DFT-r2SCAN run on Cu5 Zn1 in Amm2, #38 finished: interband ε2 (0.5 eV) = 53, interband ε2 (0.75 eV) = 20, interband ε2 (1 eV) = 12, interband ε2 (1.25 eV) = 15, interband ε2 (1.5 eV) = 17, interband ε2 (2 eV) = 10
DFT-r2SCAN run on Li1 Mn1 Pa1 S4 in Imma, #74 finished: volume = 22.4 Å³/atom